Simulation summary

| crystal | space group | case | theory | remark | result | experiment |
|---|---|---|---|---|---|---|
| Ti2IrNi3 | R-3m | - | PBEsol | without LO-TO splitting | highest zone-center phonon 406 cm-1 | - |
| hexagonal GaN | - | +2% biaxial strain in the (10-10) plane | PBEsol | - | static dielectric constant 10.9 | unstrained GaN (wurtzite, P63mc): static permittivity = 8.9 (298 K) |